bare Rh(111) versus amorphous SiO2 with 4.1 OH per nm², initial uptake of HfCl4 with no inhibitor, precursor at 10 Pa by transition-state theory on optB88-vdW//r2SCAN+rVV10 (no better than guessing on published processes) (remark: r2SCAN+rVV10 missed its lab check on sticking probabilities; first steps on ideal surfaces, not a film's selectivity; one patch of a glass that a learned potential made; the slab has a lower form; this approach missed its lab check on selectivity; uptake on Rh(111) may be too high) => log10 of the uptake rate on Rh(111) over that on SiO2 (150 °C) 0.0, log10 of the uptake rate on Rh(111) over that on SiO2 (250 °C) 0.0